N substituting for C (next to 4 Si) in GeSi2C2Sn (Pmm2) (1 in 8) was studied in DFT (PBEsol), where its energy of substitution equals -0.71 eV.